Formula	Space group	System	Functional	Remark	Result
rock salt ZnO with Li on 8.33% of the cation sites and Y on 8.33% of the cation sites	-	stress-free, one quasi-random Zn40Li4Y4O48 cell	r2SCAN	not checked against measurements	cell parameter a 4.318 Å
CH2OH adsorbed on the MeCp-precovered Rh(211) surface (1.7 MeCp/nm²)	-	in-plane cell area 1.78 nm²	r²SCAN+rVV10//rev-vdW-DF2	the same calculation in rev-vdW-DF2 missed its lab check on clean surfaces; the layer has a lower arrangement that the search missed; the slab's lower magnetic state isn't used; the clean surface's cell may differ in width	change in adsorption energy relative to the clean surface (positive = weaker binding) 0.07 eV
amorphous In-Ga oxide (In:Ga = 3:1)	-	In atom (neighbours O at 2.08, 2.09, 2.11, 2.19 and 2.26 Å; nearest metal In at 3.16 Å; 2.41 Å from the defect) at interstitial H (charge +1; as a hydroxyl; nearest metals In at 2.4 Å, In at 2.4 Å, In at 2.8 Å, In at 2.9 Å and In at 2.9 Å)	LAK ΔSCF on r²SCAN geometries	not checked against measurements; a learned potential made the glass; without the cell's charged background, about 0.2 eV higher per unit of positive charge	In 3d XPS binding energy shift vs. the mean over In atoms in the defect-free film 0.28 eV
Q³ α-cristobalite SiO2(101) surface (4.9 SiOH nm⁻²)	-	band of the O-H stretch of weakly hydrogen-bonded OH bonded to Si (the higher in wavenumber of 2 such; 2 modes per cell) at the reacting site before the step Zr-O-H* + HfCl4 → Zr-O-HfCl3* + HCl (earlier: ZrCl4 binds at O-H and loses Cl as HCl, then H2O replaces the grafted group's Cl with OH, releasing HCl (three times)), in-plane cell area of 1.6 nm²	rev-vdW-DF2	such values missed their lab check in r2SCAN+rVV10	intensity-weighted harmonic frequency ΣI_iω_i/ΣI_i 3622 1/cm
clean cubic TaN(100) in a distorted geometry	-	Cl atom (bonded to Ta of the surface; one of 2 alike) of reacted GeCl4 (split into Cl2Ge (on Ta) and 2 × Cl (on Ta)), surface coverage 0.65 nm⁻²	PBEsol ΔSCF on r²SCAN+rVV10 geometries	its lab check passed, but had no case like this; the thin slab distorts; the surface is metastable, as it has a lower form; the slab is probably too thin, so it may be 0.4 eV off; other products may be lower	Cl 2p3/2 binding energy (referenced to the Fermi level, calibrated to one measured line) 198.36 eV
zirconia	P21/c	baddeleyite type, a < b < c, β = 99°, shear plane (110), shear direction [001], all other σij = 0	PBEsol	-	shear force per unit deformed area at 1.4% shear strain 1.09 GPa; shear force per unit deformed area at 3.5% shear strain 2.73 GPa; shear force per unit deformed area at 7% shear strain 5.44 GPa; shear force per unit deformed area at 10.5% shear strain 8.04 GPa; shear force per unit deformed area at 12.2% shear strain 9.22 GPa; shear force per unit deformed area at 14% shear strain 10.3 GPa
bare Cu(100)	-	ordered monolayer of the phosphonic acid C12H24F3O3P (R-PO(OH)2 → RPO3H* + ½ H2, R = 12,12,12-trifluorododecyl), 4.51 molecules per nm², 2 per cell	optB88-vdW on rev-vdW-DF2 geometries	this kind of calculation missed its lab check; such changes were mostly too negative; noisy by about 0.05 eV	ΔWF upon coating 0.73 eV
amorphous Si2N2O with 1.7 NH2, 3.4 OH and 3.4 NH per nm²	-	etch step (*NH)2(*O)SiF + HF(g) → (*NH)(*O)SiF2 + *NH2 (HF breaking the Si-N back bond, with a neighbouring group of the surface as the proton's relay), at a site where one Si atom starts bonded to F at 1.59, O at 1.64, N at 1.69, N at 1.71 Å, 1.18 nm² cell	ωB97M-V//r²SCAN+rVV10	not checked against measurements; its edge-sharing tetrahedra may be unusually reactive; one patch of a glass that a learned potential made; one site of one small amorphous model; the surface is metastable, as it has a lower form	E(product) − E(separated reactants) -1.29 eV